First-principles data

* restructured amorphous SiO$_{2}$ bearing OH groups, of which 0.7 per nm² have been replaced with chlorine, cell area 1.45 nm²: r²SCAN+rVV10 (remark: from a provisional projection; one patch of a glass that a learned potential made) ⟨ICOHP⟩ of Cl–Si bonds, added Cl bound to 1 Si -8.36 eV, avg. Cl-Si bond order from ICOBI, added Cl on 1 Si 0.92
* (2×1) Si(100) with H on every dimer atom, one each, after 6.8 nm⁻² of the H is displaced by Cl, cell area 1.18 nm²: r²SCAN+rVV10 (remark: from a provisional projection) ⟨ICOHP⟩ of Cl–Si bonds, added Cl bound to 1 Si -7.25 eV, avg. Cl-Si bond order from ICOBI, added Cl on 1 Si 0.91
* initially bare β-Si3N4(10-10), after replacing 1.5 N per nm² by 3 Cl each, 1.32 nm² cell: r²SCAN+rVV10 (remark: a rebuilt layer, which a real surface needn't reach; from a provisional projection) ⟨ICOHP⟩ of Cl–Si bonds, added Cl bound to 1 Si -8.00 eV, avg. Cl-Si bond order from ICOBI, added Cl on 1 Si 0.91